Simulation summary

## BeZnGe$_{2}$As$_{4}$ in #82, -1% uniaxial deformation along [110]
HSE06 results
a-axis length: 5.512 angstrom
unit-cell edge length c: 11.11 angstrom
D$_{calc}$: 5.113 g/cm³
average distance from each atom to its closest neighbor: 2.330 angstrom
shortest bond length from As to its first coordination sphere: 2.263 angstrom
distance from As to its farthest first-shell neighbor: 2.451 angstrom